| Crystal | Symmetry | System | Method | Remark | Result |
|---|---|---|---|---|---|
| α-cristobalite SiO2(101) surface with 4.9 single silanol groups per nm² | - | band of the O-H stretch of hydrogen-bonded OH bonded to Si (one mode per cell) at the reacting site before the step O-Hf(OMe)3* + H2S → O-Hf(OMe)2(SH)* + MeOH (earlier: Hf(OMe)4 monomer binds at O-H and loses OMe as MeOH), in-plane cell area of 1.6 nm² | rev-vdW-DF2 | not checked against measurements | surface-normal component of the infrared intensity per cell 250 km/mol |
| amorphous Ga-Zn oxide (Ga:Zn = 5:1) | - | Ga atom (bonded to 5 O; to 4 O without the defect; 3.65 Å from the defect) at interstitial H (charge -1; as H on metal; nearest metals Ga at 1.5 Å, Zn at 2.0 Å, Ga at 3.0 Å, Ga at 3.3 Å and Ga at 3.3 Å) | DFT-r2SCAN | such values missed their lab check; a learned potential made the glass; usually not the lowest form at this charge; includes a lasting rearrangement of the glass | ⁷¹Ga C_Q 25.7 MHz; asymmetry ηQ of the quadrupole coupling tensor 0.23 |
| oxidative addition Rh(CH2CHCH2)(CO)(g) + H2S(g) → RhH(CH2CHCH2)(SH)(CO)(g) | - | - | transition-state theory with Eckart tunneling on ωB97M-V//ωB97X-D3(BJ) | this method missed its lab check on rates; in ωB97M-V at 300 °C it's limited by collisions, so only an upper bound; part of the path wasn't followed, so the barrier may be higher; overstated, as the saddle lies below the reactants; may be far slower at low pressure | log10 per-collision reaction probability (HPL, 100 °C) 0.0; log10 per-collision reaction probability (HPL, 200 °C) 0.0; log10 per-collision reaction probability (HPL, 300 °C) 0.0; log10 per-collision reaction probability (HPL, 400 °C) 0.0 |
| added nitrogen atom in amorphous Ta50N32O18 | - | single amorphous cell, rate-limiting saddle of the minimum-barrier percolation path, nearby Ta at 1.95, 1.96, 2.02 and 2.15 Å, without ZPE correction | DFT-r2SCAN | not checked against measurements; a site's energy may be too low, if the glass itself settled; a most stable site has a host atom moved to another place, and a lower one may have been missed; exchange with the host's own atoms wasn't searched, and may be easier; for H in metallic glasses such barriers are mostly above the measured ones; a learned potential made the glass | diffusion activation energy ED 2.97 eV |
| a-Nb2O5 | - | one H2O molecule | r2SCAN on r2SCAN+rVV10 geometries | not checked against measurements; a learned potential made the glass; for the intact gas, which may also react with the glass; in some cells one of the path's saddles is unconfirmed, so the barrier may be too low, or a lower path may be missing, or what the saddle joins is unconfirmed, or the barrier is only a lower bound for its path, or the energy may include a settling of the glass | median permeation barrier over 5 cells (highest point on the lowest-barrier path through the glass, relative to the free gas) 0.33 eV |
| hydroxylated monoclinic ZrO2(-111), with 4.5 bridging OH per nm² | - | O atom (bonded to C, and to Zr of the surface) of intact adsorbed MeCHO, coverage 0.75 per nm² | HSE06 ΔSCF on r2SCAN+rVV10 geometries | not checked against measurements; a bond of the surface opens | core-level O 1s binding-energy shift (relative to O bonded to C in gaseous MeCHO) -3.04 eV |
| polar orthorhombic (Pca21) HfO2 with Ba on 3.12% of the cation sites and Ta on 6.25% of the cation sites | - | cell and ions relaxed to zero stress, single Hf29Ta2BaO64 SQS cell | DFT-r2SCAN | not checked against measurements | calculated electronic band gap (counting any defect levels) 3.89 eV |
| H-saturated 4H-SiC(000-1) (one H on each topmost C) after 6.1 H/nm² of adsorption | - | reaction 1/2 H2(g) → H(surface), surface area of 0.98 nm² per cell | HSE06//r2SCAN+rVV10 | r2SCAN+rVV10 missed its lab check on metals; a rebuilt layer, which a real surface needn't reach; on the hexagonally stacked one of this polytype's two terraces | mean reaction energy between zero coverage and this coverage 0.10 eV; average reaction energy from 4.1 per nm² to this coverage -0.46 eV |
| H interstitial near the interface between Al2O3 and In-terminated InP(001) | - | 6.1 Å into the InP from interface 2, the lower cation-terminated (001) face of InP against Al2O3, bonded to 1 P at charge +1, bonded to 1 In at charge -1, Fermi level at the VBM of InP, against H2 molecules | HISS | one site in one model; not checked against measurements | E^f (q = +1) -0.09 eV; E^f (q = 0) 1.70 eV |
| Ge adatom on Al(100) | - | - | r2SCAN+rVV10 | - | place-exchange energy with a surface atom 0.837 eV |
| GaAlSb2 | P-4m2, no. 115 | substitutional Nb impurity at the Ga site, chemically ordered alloy | r2SCAN+rVV10 | - | Bader charge on Nb for defect charge state q = +1 1.07 e; Bader charge on Nb for defect charge state q = 0 0.98 e |
| bare β-Ga2O3(010) | - | reaction GaCl3* + DME(g) → GaCl3(DME)* (DME = 1,2-dimethoxyethane) at a top Ga atom (originally bonded to 3 O), 1.37 nm² cell | RPBE//r2SCAN+rVV10 | not checked against measurements; a state may be metastable; the surface is metastable, as it has a lower form | ΔE_uptake of the ligand 0.72 eV |
| antimony-doped cubic SrTiO3 (space group Pm-3m), 12.5% Ti-site substitution, 2.1×10²¹ cm⁻³ | - | without spin-orbit coupling, periodic arrangement of neutral dopant atoms, undoped bulk r2SCAN cell dimensions | LAK on r2SCAN geometries | the same calculation in HSE06 missed its lab check; forms that distort the whole host were lower | optical effective mass of the undoped host in the rigid-band approximation at the same electron concentration 0.818 m₀; unscreened plasma frequency ħω_p (rigid-band model of the undoped host, same electron density) 1.88 eV |
| amorphous In-Ga-Zn-O (In:Ga:Zn = 1:3:2) | - | O atom (bonded to 2 In and 1 Ga; 3.83 Å from the defect) at interstitial H (charge +1; as a hydroxyl; nearest metals Ga at 2.4 Å, Zn at 2.6 Å, In at 3.0 Å, Ga at 3.1 Å and Zn at 3.3 Å) | DFT-r2SCAN | not checked against measurements; a learned potential made the glass; without the cell's charged background, about 0.2 eV higher per unit of positive charge; with the core hole its sign may differ | ΔEB(O 1s, initial state) with respect to the pristine-film O average 0.00 eV; ΔEB(O 1s, initial state) with respect to the same site in the defect-free cell -0.06 eV |
| the reaction SiBr(CH3)2* → SiBrCH3* + CH3* on W(110) | - | - | optB88-vdW//rev-vdW-DF2 | not checked against measurements | reaction energy with each species adsorbed separately 0.23 eV |
| hafnium carbide | Fm-3m, no. 225 | under (111)[11-2] shear, all other stress components relaxed | DFT-r2SCAN | past the first instability in r2SCAN | shortest Hf–C bond length at peak stress among bonds present in the unstrained crystal 2.05 angstrom; max. Hf-C interatomic distance at max. stress (zero-strain neighbor list) 2.69 angstrom |
| hafnium silicate | I41/amd, no. 141 | interstitial H atom complexed with a substitutional Ti impurity at the Hf site, charge 0, spin 1/2, about C1 symmetry, nucleus: O with 1 H at 0.98 Å, 1 Si at 1.69 Å, 1 Ti at 2.28 Å and 1 Hf at 2.44 Å, 2.28 Å from the atom with the most spin | DFT-HSE06 | - | ¹⁷O principal hyperfine coupling constant (smallest in magnitude) 1.83 MHz; ¹⁷O HFC principal value Aii (second largest in magnitude) 3.34 MHz; largest-magnitude principal value of the ¹⁷O hyperfine tensor 3.78 MHz; core correction A1c to the ¹⁷O Fermi-contact hyperfine coupling -0.20 MHz |
| beta-silicon nitride | P63/m, no. 176 | substitutional P impurity at the Si site complexed with a substitutional Hf impurity at the Si site, most favourable atomic arrangement for each defect charge | DD-r2SCAN | not checked against measurements | relaxation volume ΔV_rel of the +1 charge state, Fermi energy at the valence band edge 8.8 Å³; relaxation volume for q = +1, EF at the CBM 11.0 Å³; change in formation energy per unit tensile biaxial strain in the (001) plane for charge state +1 with the Fermi level at the valence band maximum -207 meV/%; strain derivative of the defect formation energy for uniaxial stress along [100] (tensile strain positive), charge state +1, EF at the VBM, minimum over defect orientations -154 meV/%; upper limit over orientations of the formation energy vs. tensile strain slope, uniaxial stress along [100], charge +1, Fermi energy at the valence band edge -10 meV/% |
| dimolybdenum nitride | I41/amd, no. 141 | substitutional Sc impurity at the Mo site | RPBE on r2SCAN geometries | not checked against measurements; the host's order may not be its lowest; the perfect host can distort, which makes this less sure; may not be converged with the cell's size | Sc impurity formation energy, referenced to bulk Sc and bulk Mo -2.28 eV |
| bare bixbyite-type Y2O3(111) | - | reaction Y* + 2 Zn(CH3)2(g) → [2 Zn in Y's place, with 1 CH3 adsorbed]* + Y(CH3)3(g) at a top Y atom (originally bonded to 5 O), surface area of 1.94 nm² per cell | HSE06-D3(BJ)//r2SCAN+rVV10 | not checked against measurements | conversion reaction energy 4.73 eV |
| gas-phase Cr(CO)4(PF3)⁺ production via e⁻ + Cr(CO)5(PF3) → Cr(CO)4(PF3)⁺ + CO + 2e⁻ | - | - | PBE0-D3(BJ)//ωB97X-D3(BJ) | not checked against measurements; the double hybrid and the other functionals disagree; a ground state's spin is unsure | thermochemical threshold at 0 K 9.93 eV |
| bare TiN(100) | - | reaction AlEt3 → AlEt2* + Et* (dissociative adsorption), 1.16 nm² cell | r2SCAN+rVV10 | - | q_Bader of the reacting Al atom at the TS 2.34 e; q_Bader of the reacting C atom at the TS -0.34 e |
| Cu diffusing along the Al(111)/TiN(111) CSL interface (Ti termination) | - | periodic interface cell with 13:12 surface cells, 16.1° between the lattices, TiN strain -1.7% × -1.7% | RPBE | the same calculation in r2SCAN missed its lab check; an idealized interface | activation energy for migration of the Cu–vacancy pair on Al sites along [-101] 0.51 eV; activation energy for migration of the Cu–vacancy pair on Al sites along [1-21] 0.51 eV; Em of the Cu interstitial/interstitialcy along [-101] 0.63 eV; Em of the Cu interstitial/interstitialcy along [1-21] 0.63 eV |
| amorphous In-Ga-Zn-O (In:Ga:Zn = 1:4:1) | - | Ga atom (bonded to 4 O; 3.74 Å from the defect) at interstitial H (charge +1; as a hydroxyl; nearest metals Zn at 2.4 Å, Ga at 2.5 Å, Ga at 2.5 Å, In at 2.7 Å and In at 2.8 Å) | HSE06 on r2SCAN geometries | such values missed their lab check; a learned potential made the glass | ⁷¹Ga C_Q 16.9 MHz |